Calculated properties

r²SCAN gives a (110)-oriented surface of Rh2Ni (#71) a r²SCAN adsorption energy of H of -0.60 eV, a r²SCAN adsorption energy of O of 0.23 eV and a r²SCAN adsorption energy difference ΔE_H* − ΔE_O* of -0.83 eV.